DFT results

According to r²SCAN+rVV10, the reaction O-H* + Si3H8 → O-SiH(SiH3)2* + H2 on OH-terminated amorphous SiO$_2$ (4.1 OH nm⁻²) (supercell area of 1.45 nm²) (remark: one patch of a glass that a learned potential made; the slab has a lower form) has a newly formed Si-O bond length in the product of 1.67 Å.